DFT results

Task: estimate the PBEsol + Landauer transport result for Mg at the Σ17 (530)[001] symmetric tilt grain boundary in bcc Mo (substituting for Mo, 3.46 solute atoms per nm²) (remark: the same calculation in r2SCAN missed its lab check on pure metals' clean boundaries; may not be converged).
Answer: solute contribution to the specific grain boundary resistance 0.233 fΩ m², resistance-area product 1.04 fΩ m², R̄ 56.3 % and Landauer–Büttiker conductance per unit area 0.5399 ×10¹⁵ S/m²

Task: estimate the B2GP-PLYP-D3(BJ)//ωB97X-D3(BJ) result for the gas-phase dissociative ionization e⁻ + P(iPr)3 → P(iPr)2⁺ + iPr + 2 e⁻ (remark: not checked against measurements).
Answer: thermochemical threshold Eth(0 K) 9.87 eV